the gas-phase dissociative electron attachment e⁻ + RuCpEt(CO) → RuCpEt⁻ + CO was studied in B2GP-PLYP-D3(BJ)//ωB97X-D3(BJ) (remark: not checked against measurements), where its reaction threshold energy from thermochemistry at 0 K equals 2.01 eV.

Within PBE0-D3(BJ)//ωB97X-D3(BJ), the gas-phase dissociative electron attachment e⁻ + Ge(allyl)Me3 → GeMe3 + allyl⁻ (remark: not checked against measurements) is found to have a reaction threshold energy from thermochemistry at 0 K of 2.26 eV.